First-principles data

Crystal & Space group & System & Method & Remark & Result \\
\hline
TaTiCN & P4/mmm & - & r2SCAN+rVV10 & doubtful: it includes the strain energy of another functional's geometry & ΔHf -1.26 eV atom⁻¹ \\
VCuO4 & Imma & +3% uniaxial strain along [001], other dimensions held & GGA-PBE & - & calculated VBM–CBM gap 0.31 eV \\
AuCdSb & F-43m & - & LDA & - & lowest optical phonon frequency at Γ (imaginary shown as negative) 117.8 1/cm \\
B3N2P & P63/mmc & - & rVV10 & - & lowest optical phonon frequency at Γ (imaginary shown as negative) -369.9 1/cm \\